1. zirconium tantalum silicide ZrTaSi [Imma]: HSE06 computed band gap E_g 0.00 eV